Simulation summary

tetragonal BaCu2S4 (I41/a, #88); MACE-MPA-0 (machine-learned potential); bulk modulus K 51 GPa
tetragonal CsPbI3 (P4/mbm, #127); DFT-r2SCAN; bulk modulus K 16 GPa; vs experimental value: CsPbI3 (orthorhombic Pnma): bulk modulus = 27.7 GPa (298 K, synchrotron XRD)